Simulation summary

formula & symmetry & method & remark & magnetization M [Bohr magnetons per atom] \\
\hline
NaBeH3 & P212121 & r2SCAN & - & 0.00 \\
rhombohedral bismuth tin telluride (Bi$_2$SnTe$_4$) & No. 166 & HSE06 & - & 0.00 \\
monoclinic europium zinc phosphide (Eu$_2$Zn$_2$P$_3$) & No. 12 & PBE & - & 1.99 \\
TiTaO4 & Pc & r2SCAN+U & the magnetic order is undecided & 0.17 \\
rhombohedral copper chromium sulfide (CuCrS$_2$) & No. 160 & r2SCAN & - & 0.00 \\
tetragonal FeCoAl$_2$ intermetallic & No. 139 & r2SCAN & - & 0.00 \\
Ba2Sn & Fm-3m & r2SCAN & - & 0.00 \\
orthorhombic cesium sodium gold phosphide (CsNaAuP) & No. 63 & PBE & - & 0.00 \\